Simulation summary

Formula & Space group & System & experimental value & Theory & Result \\
\hline
α-As$_{2}$Te$_{3}$ & - & +1% isotropic strain within the (001) plane & unstrained As2Te3 (monoclinic, C2/m): band gap 1.0 eV (0 K) & rVV10 & calculated smallest direct gap 0.387 eV \\
GaIn3As4 & Pmn21 & - & - & HSE03 & volume 27.1 Å³/atom \\
CaLu2Ru & P4/mmm & - & - & LDA & density of states within about 0.2 eV of the Fermi level 0.679 states/eV per atom \\
Tl2SeSO5 & P1 & - & - & r²SCAN+rVV10 & volume 18.2 Å³/atom \\